MACE-MPA-0 (machine-learned potential) predicts that Ba5In in No. 123 has a highest zone-centre vibration of the computed cell of 87.58 cm⁻¹. r²SCAN gives LiTa2NbO8 in Cm a highest zone-centre vibration of the computed cell of 967.9 cm⁻¹ and an energy of mixing from LiNb3O8 and LiTa3O8 in the Cm structure of 8.541 meV/atom. r²SCAN gives SnSi4Ge2C in No. 8 a highest zone-centre vibration of the computed cell of 713.1 cm⁻¹ and an energy of mixing from SnSi6C and SnGe6C in the Cm structure of 8.019 meV/atom. r²SCAN predicts that LuNbO4 in C2/m has a highest zone-centre vibration of the computed cell of 859.4 cm⁻¹. r2SCAN+D3(BJ) predicts that BiPTe2Br2 in Pm has a highest zone-centre vibration of the computed cell of 303.5 cm⁻¹. PBEsol gives MgO in P42/mnm a highest zone-centre vibration of the computed cell of 602.9 cm⁻¹. r2SCAN+D3(BJ)-ATM gives Ba3SiSeS3O in No. 160 a highest zone-centre vibration of the computed cell of 875.6 cm⁻¹ and an energy of mixing from Ba3SiS4O and Ba3SiSe4O in the R3m structure of -4.684 meV/atom. r²SCAN predicts that NaBa2AgBr6 in No. 146 has a highest zone-centre vibration of the computed cell of 161.3 cm⁻¹. PET-OMat-S (machine-learned potential) gives Zr2Ag in No. 71 a highest zone-centre vibration of the computed cell of 200.8 cm⁻¹. PBEsol gives TiSnTeSSe2 in P1 a highest zone-centre vibration of the computed cell of 414.4 cm⁻¹ and an energy of mixing from TiSnS2Se2 and TiSnTe2Se2 in the C2 structure of -0.353 meV/atom. PET-OMat-S (machine-learned potential) predicts that yttrium monosilicide in No. 11 has a highest zone-centre vibration of the computed cell of 334.0 cm⁻¹. PBEsol+SOC gives RbLi2Bi in No. 59 (at the lattice parameters of CsLi2Bi) (remark: doubtful: differences from other cells or methods may come from unequal k-meshes, smearings or other settings) a highest zone-centre vibration of the computed cell of 361.2 cm⁻¹. r²SCAN gives Ti3Fe3Ir3InGa2 in No. 44 a highest zone-centre vibration of the computed cell of 310.1 cm⁻¹ and an energy of mixing from TiFeIrGa and TiFeIrIn in the F-43m structure of 10.30 meV/atom. PET-OMat-S (machine-learned potential) gives Au2Ga2Te3Se in No. 5 a highest zone-centre vibration of the computed cell of 197.5 cm⁻¹. r²SCAN predicts that Ba2Y2O5 in Ima2 has a highest zone-centre vibration of the computed cell of 646.8 cm⁻¹. r²SCAN gives Y6AlGaC2 in No. 225 a highest zone-centre vibration of the computed cell of 511.4 cm⁻¹. MACE-MPA-0 (machine-learned potential) predicts that FeBe3 in No. 123 (ε_[110] = -1.6%, uniaxial) (remark: not the ground state) has a highest zone-centre vibration of the computed cell of 604.3 cm⁻¹, an energy relative to the unstrained cell of 1.519 meV/atom and a uniaxial stress, positive in tension of -3.929 GPa. PBEsol+U predicts that Mg2CdNd in No. 225 has a highest zone-centre vibration of the computed cell of 204.9 cm⁻¹ and an energy of mixing from Mg3Nd and Cd3Nd in the Fm-3m structure of -8.480 meV/atom. r²SCAN predicts that InAlBP3 in No. 8 has a highest zone-centre vibration of the computed cell of 686.4 cm⁻¹. PBEsol gives InPdF3 in Pm-3m a highest zone-centre vibration of the computed cell of 449.5 cm⁻¹. r²SCAN gives Sr5CaGe2O2 in I4/mmm a highest zone-centre vibration of the computed cell of 372.1 cm⁻¹. HSE06 gives Tl2Li3I5 in C2/m a highest zone-centre vibration of the computed cell of 301.2 cm⁻¹. MACE-MPA-0 (machine-learned potential) predicts that Nb2CrMn3 in No. 123 has a highest zone-centre vibration of the computed cell of 278.9 cm⁻¹. EAM (force field) predicts that TaWPd6 in No. 65 has a highest zone-centre vibration of the computed cell of 199.3 cm⁻¹ and an energy of mixing from TaPd3 and WPd3 in the I4/mmm structure of -0.411 meV/atom.